At the ωB97M-V//r2SCAN+rVV10 level, (tert-butylimido)tris(dimethylamido)tantalum adsorbed on non-crystalline SiO2 with 4.1 surface OH groups per square nanometer (in-plane cell area 1.45 nm²) (remark: not checked against measurements; one patch of a glass that a learned potential made; the slab has a lower form) shows an energy change on adsorption of the intact molecule (negative if bound) of -1.38 eV.